r2SCAN+U predicts that ferrous dithionate [P-1] has a formation energy of -1.4 eV per atom.
r2SCAN's bands fitted to HSE06's (with spin-orbit coupling) gives parsonsite (Pb2UO2(PO4)2) a band gap of the bands used, in HSE06 with spin-orbit coupling of 3.73 eV.